Calculations on F on O's site next to Nb on Zr's site in monoclinic ZrO2 (P21/c) (charge +1, spin 1/2, on the O site with 3 Zr at a mean 2.09 Å, about C1 symmetry, nucleus: Zr with 7 O at 2.05 to 2.31 Å, 3.5 Å from the atom with the most spin) with HSE06 (remark: not checked against measurements) yield a ⁹¹Zr quadrupole coupling constant C_Q of -27.6 MHz and a η of 0.15.